Computed values

compound & symmetry & system & theory & remark & conduction band minimum below the vacuum level [eV] \\
\hline
CaPS3 & - & C_P in a sheet, 1 in 6 & N12-SX & doubtful: the cell's symmetry or starting geometry may have kept it from a lower structure & 6.3 \\
YSc4N5 & I4/m & (100) surface, 10.8 Å film & LDA & - & 3.6 \\
SrSn2Te3 & Immm & (0 1 0) surface plane, 9.6 Å film & LDA & - & 3.6 \\
GaAl3As3Sb & P3m1 & (11-20) surface plane, 4.1 Å film & r2SCAN & - & 3.7 \\
Al2NP & Pmc21 & (110) surface, 6.0 Å film & HSE06 & - & 3.1 \\
NaTbS2 & R-3m & (11-20) surface plane, 7.9 Å film & PBEsol & - & 3.9 \\
InAlTe3 & P21/c & (1 0 0) surface plane, 12.4 Å film & PBEsol+D3(BJ) & - & 4.4 \\
ZnBi2O6 & P-31m & (11-20) surface plane, 8.2 Å film & r²SCAN+D3(BJ) & - & 7.0 \\
alpha-quartz germanium(IV) oxide & P3121 & (10-11) surface plane, 6.9 Å film & EV93 & - & 5.1 \\
Ga2TeS & - & sheet & r2SCAN & - & 3.9 \\
Cu2ZnSiO4 & C2/m & (0 1 0) surface plane, 4.2 Å film & r2SCAN & - & 4.3 \\
lanthanum oxide bromide & - & (101) thin film, about 14 Å thick, with Y for the outermost La & HSE06 & - & 1.2 \\
Ga2SeS & R3m & 2D sheet, 2 layers & r2SCAN & doubtful & 3.6 \\
MgLaCuP2 & P3m1 & (11-20) surface plane, 8.2 Å film & r2SCAN & - & 2.7 \\
FeBi2F8 & C2/m & (0 1 0) surface plane, 7.3 Å film & r²SCAN+rVV10 & - & 3.2 \\
Hf2TiS5Se & Cm & 2D sheet, 2 layers & rVV10 & - & 5.6 \\